Calculated properties

We ran r2SCAN meta-GGA on Ag5 Al4 Ga2 [C2/m] and found that its average Bader volume of Ag is 20.5 Å³, its average Bader volume of Ga is 21.8 Å³ and its average Bader volume of Al is 13.2 Å³.
When Ca1 F6 Nb1 [C2/m] is calculated with r2SCAN meta-GGA, the average Bader volume of Ca is 12.0 Å³, the average Bader volume of Nb is 10.6 Å³ and the average Bader volume of F is 17.4 Å³.
When Ge1 La3 Sn1 [Fmmm] is calculated with r2SCAN meta-GGA, the average Bader volume of La is 26.6 Å³, the average Bader volume of Sn is 39.2 Å³ and the average Bader volume of Ge is 32.3 Å³.
When Ag4 Hf1 [I4/m] is calculated with r2SCAN meta-GGA, the average Bader volume of Hf is 14.5 Å³ and the average Bader volume of Ag is 18.5 Å³.
We ran r2SCAN+rVV10 on C19H15FO2 [P-1] and found that its average Bader volume of C is 10.2 Å³, its average Bader volume of H is 6.1 Å³, its average Bader volume of O is 17.5 Å³ and its average Bader volume of F is 15.2 Å³.
We ran r2SCAN meta-GGA on Ti1 Zn12 [I4/mmm] and found that its average Bader volume of Ti is 13.6 Å³ and its average Bader volume of Zn is 14.4 Å³.
When Rb3TlO3 [C2/m] is calculated with r2SCAN meta-GGA, the average Bader volume of Rb is 26.7 Å³, the average Bader volume of Tl is 21.2 Å³ and the average Bader volume of O is 19.3 Å³.
When Ac2 C1 O7 Si1 [P-1] is calculated with r2SCAN meta-GGA, the average Bader volume of Ac is 21.0 Å³, the average Bader volume of Si is 2.9 Å³, the average Bader volume of C is 3.0 Å³ and the average Bader volume of O is 15.0 Å³.
We ran r2SCAN+rVV10 on Cs2TeSe8 [P-1] and found that its average Bader volume of Cs is 37.7 Å³, its average Bader volume of Te is 34.1 Å³ and its average Bader volume of Se is 32.9 Å³.
When Br4 Pb3 S1 [P21/m] is calculated with r2SCAN+rVV10, the average Bader volume of Pb is 25.9 Å³, the average Bader volume of S is 27.3 Å³ and the average Bader volume of Br is 35.9 Å³.
We ran r2SCAN meta-GGA on F1 O4 P1 Zn2 [C2/c] and found that its average Bader volume of Zn is 9.2 Å³, its average Bader volume of P is 2.7 Å³, its average Bader volume of O is 13.4 Å³ and its average Bader volume of F is 12.8 Å³.
We ran r2SCAN+U on Ba1 O6 Ti4 [Pmm2] and found that its average Bader volume of Ba is 21.1 Å³, its average Bader volume of Ti is 9.9 Å³ and its average Bader volume of O is 12.3 Å³.
When Ba3Sn5 [Fdd2] is calculated with r2SCAN meta-GGA, the average Bader volume of Ba is 31.2 Å³ and the average Bader volume of Sn is 42.0 Å³.
When Au2 Bi1 Ho5 [I4/mcm] is calculated with r2SCAN meta-GGA, the average Bader volume of Ho is 20.0 Å³, the average Bader volume of Au is 33.5 Å³ and the average Bader volume of Bi is 42.4 Å³.
We ran r2SCAN+rVV10 on KCmSe2 [R-3m] and found that its average Bader volume of K is 21.4 Å³, its mean atomic basin volume of curium from Bader analysis is 20.7 Å³ and its average Bader volume of Se is 38.4 Å³.
We ran r2SCAN+U on F5 O3 V4 [Cm] and found that its average Bader volume of V is 8.6 Å³, its average Bader volume of O is 13.4 Å³ and its average Bader volume of F is 12.2 Å³.
When Al3 Ir2 La1 [P6/mmm] is calculated with r2SCAN meta-GGA, the average Bader volume of La is 21.6 Å³, the average Bader volume of Ir is 30.4 Å³ and the average Bader volume of Al is 8.7 Å³.
When Ag1 Cd1 In1 S3 [Cm] is calculated with r2SCAN+rVV10, the average Bader volume of Ag is 22.5 Å³, the average Bader volume of Cd is 20.4 Å³, the average Bader volume of In is 19.1 Å³ and the average Bader volume of S is 28.4 Å³.
We ran r2SCAN meta-GGA on Mg1 Pt2 Y2 [P4/mbm] and found that its average Bader volume of Y is 15.5 Å³, its average Bader volume of Mg is 11.2 Å³ and its average Bader volume of Pt is 34.1 Å³.
We ran r2SCAN meta-GGA on F6 Ir1 K3 [P21/c] and found that its average Bader volume of K is 19.4 Å³, its average Bader volume of Ir is 14.1 Å³ and its average Bader volume of F is 16.0 Å³.
When La2Pd6Au [P-3m1] is calculated with r2SCAN meta-GGA, the average Bader volume of La is 20.9 Å³, the average Bader volume of Pd is 18.9 Å³ and the average Bader volume of Au is 21.5 Å³.
We ran r2SCAN meta-GGA on Ca1 Li1 Si2 [Pnma] and found that its average Bader volume of Li is 3.7 Å³, its average Bader volume of Ca is 14.6 Å³ and its average Bader volume of Si is 31.0 Å³.
When La6CoAu2 [P21/c] is calculated with r2SCAN meta-GGA, the average Bader volume of La is 30.2 Å³, the average Bader volume of Co is 23.1 Å³ and the average Bader volume of Au is 38.5 Å³.
When Hg1 I6 Tl2 U1 [P1] is calculated with r2SCAN+U, the average Bader volume of Tl is 33.3 Å³, the average Bader volume of Hg is 43.3 Å³, the average Bader volume of U is 21.9 Å³ and the average Bader volume of I is 52.1 Å³.